Simulation summary

[r2SCAN meta-GGA] a-InGaZnO₄ obtained at a quenching rate of 270 K ps⁻¹, Zn atom (bonded to 4 O at 1.89 to 1.99 Å), quenched structure 2, no defects (remark: such values missed their lab check; a learned potential made the glass): ⁶⁷Zn quadrupole coupling constant (C_Q) = 20.5 MHz, EFG tensor asymmetry = 0.13